Crystal & Space group & Case & Method & Volume [Å³/atom] \\
\hline
NbSn3Se7Te & P3m1 & - & r2SCAN+D3(BJ) & 25.0 \\
V5Se4 & I4/m, No. 87 & (001)-plane biaxial strain: +1.5% & r2SCAN meta-GGA & 16.3 \\